First-principles data

HSE06 hybrid DFT gives interstitial hydrogen near the interface between SiO2 and Ge(001) (1.0 Å inside a-SiO2 from interface 2, O coordination number 1 (q = +1) and 1 (q = -1)) (remark: one site in one model; includes a wider rearrangement of the stack; the H stays a proton, with its electrons on the stack's own atoms; this method missed its lab check) a 0/-1 trap level above the germanium valence band edge of 0.57 eV, a (0/-1) charge transition level below the CBM of Ge of 0.10 eV, a thermodynamic charge-state transition energy (0/-1) measured from the valence band top of amorphous SiO2 of 4.30 eV and a trap depth below the conduction band of amorphous SiO2, 0/-1 transition of 3.17 eV. ωB97M-V/SMD//B3LYP-D4 predicts that the aqueous reaction H3PO4 + Sc(OH)2(OScF2(H2O))(H2O) → ScF2(OP(O)(OH)2)(H2O) + Sc(OH)3(H2O) (undissociated molecules at 1 mol/L in pure water, no explicit solvent) (remark: checked against only a few measurements) has a ΔG of reaction (25 °C) of -10.9 kJ/mol and an electronic reaction energy of -7.1 kJ/mol. DFT (PBEsol) predicts that random vacancies on the Si sublattice of VSi2 [P6_222] (defect site fraction 12.2/100 overall, 18% on Si sites, spin-polarized with FM initial guess) (remark: the lattice partly rebuilt itself on relaxing; a cell changed shape, which a film might not allow) has an approx. V share of PDOS(E_F) of 91 % and an approx. Si share of PDOS(E_F) of 9 %. r2SCAN meta-GGA predicts that a defect pair of an oxygen interstitial and substitutional molybdenum on the indium site in bixbyite In2O3 [Ia-3] (charge +1, C1 symmetry, local vibrational mode: the 6th highest of 6, mostly of atoms other than the defect's O, in a phonon gap) has a squared amplitude of the normalized mass-weighted eigenvector on a Mo atom 1.79 Å from the defect O of 0.17, a mode kinetic energy fraction on the defect O of 0.08, a fractional contribution to the mode kinetic energy from an O atom in the neighbourhood of the defect of 0.07, a fractional contribution to the mode kinetic energy from an In atom in the neighbourhood of the defect of 0.06, a mode kinetic energy fraction on O at 2.31 Å from the defect's O of 0.06 and a mode kinetic energy fraction on O at 2.58 Å from the defect's O of 0.05. r²SCAN with HSE06 band edges predicts that substitutional palladium on the aluminum site in ordered In0.125Al0.875N [Cm] (atomically ordered alloy, substitution at the 2a Wyckoff site, 4 neighbouring N atoms, average site–N distance 1.91 Å) (remark: less sure for a partly filled d or f shell; a charge may not be stable; the host's gap may be too narrow) has a transition level ε(+2/+1) measured from the VBM of 0.25 eV and a transition level ε(+2/+1) measured down from the CBM of 4.28 eV. harmonic transition-state theory on rev-vdW-DF2 gives the decomposition of Co(CO)3(NO)* to Co(CO)3* + NO* on CO-covered Al/Co-terminated CoAl(110) at 4.4 CO/nm² (in-plane cell area 0.91 nm²) (remark: this method missed its lab check on clean surfaces' barriers; the saddle has no imaginary mode on a rigid slab; may be too fast, as any rise to the separated fragments isn't counted) a log10(k_1/s⁻¹), forward step, T = 200 °C of 9.7, a log10(k_1/s⁻¹), forward step, T = 300 °C of 10.2, a log10(k_1/s⁻¹), forward step, T = 400 °C of 10.6 and a log10(reaction probability per collision from the gas) at 300 °C, site blocking by the layer ignored of 0.0. TASK gives carbon substituting for oxygen near the interface of amorphous HfO2 on amorphous InGaZn4O7 (at a depth of 0.2 Å in amorphous HfO2 from interface 1) (remark: one site in one model; a metastable level in HSE06; includes a wider rearrangement of the stack; an unsure charge correction; its depth differs with its charge; the same calculation in HSE06 missed its lab check) a thermodynamic charge-state transition energy (+5/+4) measured from the valence band top of amorphous InGaZn4O7 of 0.43 eV. LAK on r²SCAN geometries predicts that an O atom (bonded to 2 In and 1 Ga; 3.38 Å from the defect) at an O vacancy (charge +2; the missing O was bonded to 1 In, 1 Ga and 1 Zn; nearest metals Zn at 2.3 Å, In at 2.4 Å, Ga at 2.6 Å, In at 3.0 Å and In at 3.2 Å) in amorphous mixed oxide of indium, gallium and zinc in the atomic proportions 2:3:1 (remark: such values missed their lab check; a learned potential made the glass; includes a lasting rearrangement of the glass) has an electric quadrupole coupling constant C_Q of the O-17 nucleus of 2.75 MHz. RPBE//rev-vdW-DF2 predicts that the reaction SiCl4* → SiCl3* + Cl* on Si-terminated PtSi(011) (axes b < a < c) precovered with 17.7 Pt per nm² (1.58 nm² cell) (remark: the saddle is mainly another motion than the bond's breaking; it binds differently on the clean surface) has a ΔE_a,app (covered − clean), with gas-phase reference states of -0.34 eV. PBEsol on HSE06 geometries gives a defect pair of the chromium interstitial and a substitutional gold atom in diamond cubic Si (charge 0, spin 3/2, about C3v symmetry, nucleus: Si with 4 Si at 2.36 to 2.42 Å and 1 Cr at 2.75 Å, 2.75 Å from the atom with the most spin, mean of 3 alike) (remark: may be spin-contaminated; sensitive to the k-mesh) a net spin within the atom's Voronoi cell of 0.052 electrons. r²SCAN+rVV10//rev-vdW-DF2 predicts that the reaction Co(acac)3(g) + 2 SiH4(g) → CoSi2(s) + 3 CH3CCH(g) + 6 CO(g) + 17/2 H2(g) (acac: acetylacetonate) (remark: this method missed its lab check, putting depositions too far uphill) has a ΔE_rxn (electronic) of 15.04 eV, a ΔG_rxn (200 °C, each gas at 1 bar) of 3.17 eV, a ΔG_rxn (300 °C, each gas at 1 bar) of 1.07 eV and a ΔG_rxn (400 °C, each gas at 1 bar) of -1.04 eV. DFT (PBEsol) predicts that a monolayer of PbS isostructural with SnS (polar initial guess, then relaxed) (remark: not checked against measurements; it has no polar well) has a VBM relative to the vacuum level above of -4.412 eV and a CBM vs. vacuum (top surface) of -2.877 eV. optB88-vdW//rev-vdW-DF2 predicts that the reaction RhCp(CO)2* → Rh(CO)2* + (Cp)* on Rh(111) precovered with 5.7 CO per nm² (in-plane cell area 1.57 nm²) (remark: the same calculation in rev-vdW-DF2 missed its lab check on clean surfaces' barriers; DFT didn't follow the whole path) has an intrinsic activation energy of the surface step, from the adsorbed reactant of 0.68 eV and a transition-state energy relative to the gas-phase reactant of -2.79 eV. HSE06 on r²SCAN geometries gives an O atom (bonded to 1 In and 2 Ga; 3.99 Å from the defect) at interstitial H (charge -1; as a hydroxyl; nearest metals Ga at 2.5 Å, In at 2.7 Å, Ga at 3.1 Å, In at 3.2 Å and Ga at 3.2 Å) in amorphous indium gallium oxide with an atomic In:Ga ratio of 1:2 (remark: such values missed their lab check; a learned potential made the glass; the structure isn't a minimum in HSE06; metals trap two of the electrons, and in HSE06 such forms are almost never as stable as charge +1; includes a lasting rearrangement of the glass) an electric quadrupole coupling constant C_Q of the O-17 nucleus of 6.06 MHz. ωB97M-V//ωB97X-D3(BJ) gives the gas-phase protolysis SiH3N(CH3)2 + (CH3)3CNH2 → SiH2(N(CH3)2)(NHC(CH3)3) + H2 an Eckart tunneling correction factor for the highest transition state at 100 °C of 5.9, an Eckart tunneling correction factor for the highest transition state at 200 °C of 2.6, an Eckart tunneling correction factor for the highest transition state at 300 °C of 1.9 and an Eckart tunneling correction factor for the highest transition state at 400 °C of 1.5. LAK on r²SCAN geometries predicts that an H atom (neighbours Ga at 1.57 Å (which has 3 O), Ga at 2.02 Å (4 O); nearest O at 2.52 and 2.52 Å) at an O vacancy holding one H (charge -1; as H on metal; the missing O was bonded to 1 In and 2 Ga; nearest metals Ga at 1.9 Å, Ga at 2.0 Å, In at 2.3 Å, In at 3.0 Å and Zn at 3.5 Å) in amorphous In-Ga-Zn oxide (In:Ga:Zn = 2:1:1) (remark: such values missed their lab check, which had only other elements; a learned potential made the glass; it may ionize in a larger cell; metals trap two of the electrons, and in HSE06 such forms are almost never as stable as charge +1) has an electric quadrupole coupling constant C_Q of the ²H nucleus of 0.089 MHz and a η (EFG) of 0.10. HSE06 hybrid DFT predicts that Ca on Al's site next to Y on Al's site in wurtzite AlN [P63mc] (charge +1, spin 1, about Cs symmetry, nucleus: Al with 4 N at 1.85 to 1.95 Å, 1.95 Å from the atom with the most spin, mean of 2 alike) has an aluminum-27 nuclear quadrupole coupling eQV_zz/h of 9.65 MHz, a quadrupole asymmetry parameter of 0.61, a net spin within the atom's Voronoi cell of -0.001 electrons, a spin-up minus spin-down s occupation in the atom's PAW sphere of -0.002 electrons, a p-orbital spin population in the atom's PAW sphere of -0.005 electrons and a d-projected spin magnetization within the atom's PAW sphere of 0.003 electrons. r²SCAN on HSE06 geometries predicts that a substitutional vanadium atom in diamond-cubic Ge (at the measured lattice, charge -1, spin 1, about Td symmetry, nucleus: Ge with 4 Ge at 2.45 Å, 8.0 Å from the atom with the most spin, mean of 12 alike) (remark: the isotropic part lacks core polarization) has an isotropic component of the germanium-73 hyperfine tensor of 0.64 MHz and a b(⁷³Ge) (hyperfine tensor with A∥ = a + 2b) of 0.07 MHz. DFT (PBEsol) predicts that random substitution of tungsten by vanadium in W [Im-3m] (6.0 defects per 100 lattice sites) has a r.m.s. atomic displacement √⟨u²⟩ relative to the lattice sites of 0.01 Å and a maximum principal strain relative to the perfect crystal at equal volume, in any cell, ±2 percentage points of 0.1 %. PBEsol on r²SCAN geometries gives Zn migration by the vacancy mechanism in AuAl2 [Fm-3m] (on Al's site, paired with a vacancy of Al) (remark: not checked against measurements) a binding energy of the solute–vacancy pair (positive values mean binding) of 0.03 eV. rev-vdW-DF2 gives the elementary step BH3* + I* ⟶ BH2* + HI* on I-precovered Mo(321) at 6.3 I per nm² (in-plane cell area 1.11 nm²) (remark: this method missed its lab check on clean surfaces' barriers; an adsorbed state may be short-lived; the barrier may be too high, as the path starts above the reactants' lowest state; the layer rearranges into a higher form than its reference, and a lower one may exist) an activation barrier for the back reaction starting from separately adsorbed products of 0.92 eV. ωB97M-V//ωB97X-D3(BJ) predicts that the gas-phase dissociative ionization e⁻ + CoCp(CO)(OH2) → Co(CO)(OH2)⁺ + Cp + 2 e⁻ (remark: not checked against measurements; a ground state's spin is unsure) has a thermochemical reaction threshold ΔE(0 K) of 8.94 eV. PW6B95-D3(BJ)//ωB97X-D3(BJ) predicts that the product complex of the gas-phase reaction Hf(MeCp)2(CH3)2 + Si(OH)(CH3)(OSiH3)2 → Hf(OSi(CH3)(OSiH3)2)(MeCp)(CH3)2 + MeCpH (singlet; second reactant: a molecular model of a silanol beside a methyl; surface modeled: a low-k organosilicate; MeCpH: 1-methylcyclopentadiene) (remark: not checked against measurements) has an enthalpy minus the summed enthalpies of the isolated reactants, all at 298 K of -42.0 kJ/mol. HSE06 on r²SCAN geometries predicts that an O atom (bonded to 1 In and 2 Ga; 3.54 Å from the defect) at an O vacancy holding one H (charge -1; as H on metal; the missing O was bonded to 1 In and 2 Ga; nearest metals Ga at 1.6 Å, In at 1.7 Å, Ga at 2.2 Å, Ga at 3.3 Å and In at 3.4 Å) in amorphous In-Ga oxide (In:Ga = 1:5) (remark: such values missed their lab check; a learned potential made the glass; metals trap two of the electrons, and in HSE06 such forms are almost never as stable as charge +1; includes a lasting rearrangement of the glass) has an electric quadrupole coupling constant C_Q of the O-17 nucleus of 5.74 MHz. r2SCAN meta-GGA gives an O atom (bonded to 2 In and 2 Ga; 2.93 Å from the defect) at interstitial H (charge -1; as a hydroxyl; nearest metals Ga at 2.4 Å, In at 2.7 Å, Ga at 2.8 Å, Ga at 3.0 Å and Ga at 3.0 Å) in amorphous mixed oxide of indium, gallium and zinc in the atomic proportions 3:2:1 (remark: not checked against measurements; a learned potential made the glass; metals trap two of the electrons, and in HSE06 such forms are almost never as stable as charge +1; without the cell's charged background, about 0.2 eV higher per unit of positive charge; with the core hole its sign may differ) a ΔE_B(O 1s, initial state) with respect to the pristine-film O average of 0.36 eV and an O 1s binding energy shift in the initial-state approximation, relative to the same atom without the defect of 0.02 eV. rev-vdW-DF2//r²SCAN+rVV10 predicts that the etch reaction SnF4(s) + 2 H2O(g) → SnF2(OH)2(g) + 2 HF(g) of bulk SnF4 crystal [I4/mmm] (remark: only r2SCAN+rVV10 has a lab check's verdict) has an overall reaction energy, normalized per atom removed of 1.88 eV. r²SCAN+rVV10 gives the band of the Si-O stretch of OH bonded to Si (mixed with the motion of the slab's own bonds; the lower in wavenumber of 2 such; 2 modes per cell) at the reacting site after the step O-H* + SiMe3(NEt2) → O-SiMe2(NEt2)* + CH4 on OH-terminated α-cristobalite SiO2(101) with 4.9 single Si-OH groups per nm² (in-plane cell area of 1.6 nm²) (remark: such values missed their lab check in r2SCAN+rVV10; the product may have lower forms) a harmonic wave number of the lowest-energy mode in the band of 906 cm⁻¹ and a highest harmonic normal-mode frequency within the band of 913 cm⁻¹. B3LYP-D4/C-PCM gives the first activated complex formed as H3PO4 breaks the Si–N bond of SiF3–NHSi(NH2)3 (a cluster mimicking silicon nitride) in aqueous medium (3 further explicit waters, etchant at 1 mol/L, associative path; at this point: Si-O forms) a Si–N distance to the leaving group of 1.698 Å, a magnitude of the imaginary wavenumber of 174 cm⁻¹, a Si···O distance for the bond being formed of 2.278 Å and an angle θ between the incipient bond and the bond to the leaving group (LG) of 85 deg. r²SCAN on HSE06 geometries gives substitutional manganese on the zirconium site in m-ZrO2 (charge +2, spin 1/2, about C1 symmetry, nucleus: O with 1 Mn at 2.00 Å and 3 Zr at 2.21 to 2.64 Å, 2.0 Å from the atom with the most spin) (remark: the ground state is unsure; may be spin-contaminated) a ¹⁷O C_Q of -2.88 MHz and a net spin within the atom's Voronoi cell of -0.074 electrons. HISS gives a Si dangling bond (backed by two Si and one O) near the interface of SiO2 on Si(001) (1.2 Å into the Si from interface 1, total charge +1, reaction: Si-H + H on an anion → bare Si + H2) (remark: one path at one site in one model; the reactants have a lower arrangement; the same calculation in HSE06 missed its lab check) an E_a,fwd of 1.06 eV and a total-energy change from initial to final state of 0.42 eV. r2SCAN meta-GGA predicts that InP (F-43m) with Hg on 1.56% of the In sites (3.1×10²⁰ cm⁻³) (periodic array of neutral dopants, at the undoped r2SCAN+rVV10 lattice, no spin-orbit coupling) (remark: not checked against measurements) has a doping shift ΔE_v of the lowest-energy component of the split VB edge of -0.331 eV, a VBM spectral weight (lowest split component) of 9 %, a doping shift ΔE_v of the second-lowest-energy component of the split VB edge of 0.079 eV and a second-lowest-sublevel spectral weight of the split valence band edge E_v of 90 %. r²SCAN on HSE06 geometries gives C on O's site next to Ti on Hf's site in HfO2 [Pca21] (charge +1, spin 1/2, on the O site with 3 Hf at a mean 2.10 Å, about C1 symmetry, nucleus: Hf with 7 O at 2.04 to 2.42 Å, 3.23 Å from the atom with the most spin) (remark: hardly checked against measurements for such a metal; this charge is never the stable one; the electron may be partly the host's own; the isotropic part lacks core polarization) a ¹⁷⁷Hf isotropic hyperfine parameter a_iso of 24.8 MHz and an axial part (A∥ − A_iso)/2 of the ¹⁷⁷Hf hyperfine tensor of 1.34 MHz.